Computed values

Within HSE06, MgPd$_{3}$O$_{6}$ in Cmmm, orthorhombic is found to have a computed direct gap E$_{g}$^dir of 1.34 eV and a computed electronic band gap E$_{g}$ with SOC included of 1.33 eV.

Within HSE06, Rh2SeSCl2 in Cm is found to have a computed direct gap E$_{g}$^dir of 2.00 eV and a computed electronic band gap E$_{g}$ with SOC included of 1.98 eV.

Within HSE06, CsLiCoBr$_{4}$ in P2$_{1}$/m, monoclinic is found to have a computed direct gap E$_{g}$^dir of 3.71 eV.

Rb$_{6}$UMo$_{4}$O$_{18}$ in C2/c, monoclinic was studied in HSE06, where its computed direct gap E$_{g}$^dir equals 4.50 eV, its computed electronic band gap E$_{g}$ with SOC included equals 4.28 eV and its computed direct band gap with SOC equals 4.28 eV.

Pb$_{2}$SnCl$_{8}$ in C2/m, monoclinic was studied in r2SCAN+rVV10, where its computed direct gap E$_{g}$^dir equals 2.75 eV and its computed electronic band gap E$_{g}$ with SOC included equals 2.65 eV.

Within HSE06, PuSF in P4/nmm, tetragonal is found to have a computed direct gap E$_{g}$^dir of 0.36 eV.

Within HSE06, plutonyl sulfate in P2$_{1}$/c, monoclinic is found to have a computed direct gap E$_{g}$^dir of 3.18 eV.

RbNaSO$_{4}$ in P31c, trigonal was studied in HSE06, where its computed direct gap E$_{g}$^dir equals 6.50 eV and its computed electronic band gap E$_{g}$ with SOC included equals 6.50 eV.

Within HSE06, C$_{9}$H$_{13}$Cl$_{2}$CuN$_{3}$ in P$\bar{1}$, triclinic is found to have a computed direct gap E$_{g}$^dir of 3.28 eV.

AgSbOS in Pbcm was studied in HSE06, where its computed direct gap E$_{g}$^dir equals 2.30 eV, its computed electronic band gap E$_{g}$ with SOC included equals 2.23 eV and its computed direct band gap with SOC equals 2.26 eV.

Within r2SCAN, HfTi$_{2}$Ni$_{4}$Sb$_{4}$ in I$\bar{4}$2m, tetragonal is found to have a computed direct gap E$_{g}$^dir of 1.13 eV and a computed electronic band gap E$_{g}$ with SOC included of 0.77 eV.

Within HSE06, Ga$_{2}$V$_{4}$O$_{9}$ in C2/c, monoclinic is found to have a computed direct gap E$_{g}$^dir of 2.42 eV.